According to r2SCAN+rVV10, a neutral vacant Sb site (site 1 of 2) in monoclinic VSb2Se4 (C2/m, #12) (pure-element reservoirs, 28-atom supercell) has a formation energy of 0.57 eV. At the PET-OMat-S (machine-learned potential) level, Si substituting for Ga (site 1 of 3) in Ga5Al2Sb7 (P1) (1 in 10) shows a substitution energy of 1.01 eV. According to sX-LDA, a (10-10)-oriented surface of trigonal K2Mg2Si2O7 (P-31m, #162) (film thickness 4.4 Å) has a computed smallest direct gap of 4.505 eV. According to r²SCAN, a substitutional Y impurity at the In site (6-fold site) in trigonal Ni2In3 (P-3m1, #164) (doped with 5.56% yttrium) has a lattice constant a of 4.421 Å, a lattice constant c of 5.280 Å, a mean distance from the doped site to its 6 nearest neighbours of 2.723 Å and a change in volume per atom of 1.595 %. At the r2SCAN+D3(BJ) level, a (110)-oriented surface of orthorhombic In3As2Sb (Cmc21, #36) (film thickness 13.0 Å) shows a computed smallest direct gap of 1.008 eV. According to HSE, a 2D form of monoclinic PbCdSn2S4 (Pm, #6) (number of layers: 2) (remark: doubtful) has an electron affinity of 2.77 eV. At the r²SCAN level, orthorhombic Ta5Nb6Pd (Immm, #71) shows a lattice constant a of 4.713 Å, a lattice constant b of 6.558 Å, a lattice constant c of 13.77 Å, a density of 12.24 g/cm³, a mean distance to the nearest neighbour of 2.802 Å and a shortest distance between two atoms of 2.794 Å. At the HISS level, the (100) surface of LaPtAlSi2 (I4mm) (13.0 Å film) shows a density of states within about 0.2 eV of the Fermi level of 0.216 states/eV per atom.